Ti_Al in ordered AlP0.75As0.25 [I-42m, No. 121] (1 in 16) was studied in HSE06 (remark: doubtful), where its computed largest eigenvalue gap in the neighborhood of the Fermi level equals 1.595 eV.
Sn4Ge2S3Te3 [Pm, No. 6] was studied in HSE06, where its computed largest eigenvalue gap in the neighborhood of the Fermi level equals 0.361 eV and its computed energy of the lowest unoccupied state relative to the highest occupied state equals 0.361 eV.